| Formula | Case | Method | Remark | Lowest formation energy of an interfacial Ru vacancy (against bulk Ru) [eV] | Lowest formation energy of an interfacial Ru interstitial (against bulk Ru) [eV] |
|---|---|---|---|---|---|
| the coincidence interface of Ru(0001) with N-terminated wurtzite AlN(000-1) | matched at 4:3 surface cells, rotated by 30°, AlN strained by 0.5% and 0.5% | r2SCAN meta-GGA | an idealized interface | 1.07 | 5.45 |
| coincidence interface of Ru(0001) with two sheets of graphene | 13:16 coincidence cell, 13.9° rotation, graphene strained -1% and -1% | r2SCAN+rVV10 | an idealized interface; a lower structure may exist | 1.23 | 3.75 |
| coincidence interface of Ru(0001) with Ti-terminated TiN(111) | near-coincidence 16:13 cell, rotated through 13.9°, TiN layer under 0.3% and 0.3% in-plane strain | r2SCAN meta-GGA | an idealized interface | 1.70 | 4.43 |